tetragonal tungsten silicide (WSi2) (space group I4/mmm), C11b structure, in biaxial tension in (001), equal strains in the plane, free along its normal; r²SCAN; strain energy at 12% biaxial strain: 479.0 meV atom⁻¹
GaAs (space group F-43m), in shear on (110) along [1-10], other stresses relaxed; r²SCAN; strain energy at 21% shear strain: 98.6 meV atom⁻¹; strain energy at 24.5% shear strain: 131.4 meV atom⁻¹; strain energy at 28% shear strain: 167.4 meV atom⁻¹; strain energy at 31.5% shear strain: 205.6 meV atom⁻¹; strain energy at 35% shear strain: 245.2 meV atom⁻¹; strain energy at 38.5% shear strain: 285.7 meV atom⁻¹
cubic iridium (Ir) (space group Fm-3m), in uniaxial strain normal to (111), lateral lattice held; r²SCAN; deformation energy ΔE at 1.2% strain in tension: 4.7 meV atom⁻¹; deformation energy ΔE at 3% strain in tension: 27.3 meV atom⁻¹; deformation energy ΔE at 6% strain in tension: 99.4 meV atom⁻¹
Au (space group Fm-3m), in shear on (110) along [1-10], other stresses relaxed; r²SCAN; strain energy at 1.4% shear strain: 0.1 meV atom⁻¹; strain energy at 3.5% shear strain: 0.6 meV atom⁻¹; strain energy at 7% shear strain: 2.5 meV atom⁻¹; strain energy at 10.5% shear strain: 5.2 meV atom⁻¹; strain energy at 12.2% shear strain: 6.7 meV atom⁻¹; strain energy at 14% shear strain: 8.2 meV atom⁻¹
cubic indium monoarsenide (InAs) (space group F-43m), in tension along [111], other stresses relaxed; r²SCAN; deformation energy ΔE at 15% strain in tension: 157.8 meV atom⁻¹; deformation energy ΔE at 16.4% strain in tension: 182.5 meV atom⁻¹; deformation energy ΔE at 17.5% strain in tension: 202.2 meV atom⁻¹; deformation energy ΔE at 18.8% strain in tension: 224.0 meV atom⁻¹; deformation energy ΔE at 20% strain in tension: 245.0 meV atom⁻¹
cubic elemental tantalum (Ta) (space group Im-3m), in uniaxial strain normal to (111), lateral lattice held; r²SCAN; deformation energy ΔE at 18% strain in tension: 370.2 meV atom⁻¹; deformation energy ΔE at 21% strain in tension: 468.9 meV atom⁻¹; deformation energy ΔE at 24% strain in tension: 574.3 meV atom⁻¹
cubic copper (Cu) (space group Fm-3m), in compression along [110], other stresses relaxed; r²SCAN (remark: past the first instability in r2SCAN); E_strain at 8% compressive strain: 58.1 meV atom⁻¹; E_strain at 10% compressive strain: 101.3 meV atom⁻¹; E_strain at 12% compressive strain: 162.9 meV atom⁻¹; E_strain at 14% compressive strain: 247.4 meV atom⁻¹; E_strain at 16% compressive strain: 360.6 meV atom⁻¹; E_strain at 18% compressive strain: 509.1 meV atom⁻¹
hexagonal carborundum (SiC) (space group P63mc), 4H polytype, in tension along [0001], other stresses relaxed; r²SCAN; deformation energy ΔE at 1% strain in tension: 1.8 meV atom⁻¹; deformation energy ΔE at 2.5% strain in tension: 11.0 meV atom⁻¹; deformation energy ΔE at 5% strain in tension: 42.3 meV atom⁻¹; deformation energy ΔE at 7.5% strain in tension: 90.7 meV atom⁻¹; deformation energy ΔE at 10% strain in tension: 152.8 meV atom⁻¹; deformation energy ΔE at 12.5% strain in tension: 224.4 meV atom⁻¹